First-principles data

Within r2SCAN, orthorhombic RbInPo (001) [Cmcm] (13.8 Å film) is found to have an ionization potential (IP) of 3.45 eV.
Within PBEsol, the (001) surface of ZnSb2 [P43212] (10.5 Å film) is found to have an ionization potential (IP) of 4.41 eV.
Within r2SCAN+SOC, monoclinic Pb3S2I2 (110) [C2/m] (12.3 Å film) is found to have an ionization potential (IP) of 5.57 eV.
tetragonal Mg2GeSe4 (101) [I-42m] (5.2 Å film) was studied in TASK, where its ionization potential (IP) equals 6.67 eV.
The (101) surface of Cu2ZnI4 [I-42m] (15.9 Å film) was studied in HSE06, where its ionization potential (IP) equals 6.22 eV.
Within HISS, orthorhombic Cs2MnSnTe4 (001) [Fddd] (19.0 Å film) is found to have an ionization potential (IP) of 5.03 eV.
orthorhombic BaCaZnAs2 (110) [Cmc2_1] (8.4 Å film) was studied in r2SCAN, where its ionization potential (IP) equals 3.11 eV.
Within r2SCAN, the (11-20) surface of GaBN2 [P3m1] (4.3 Å film) is found to have an ionization potential (IP) of 5.38 eV.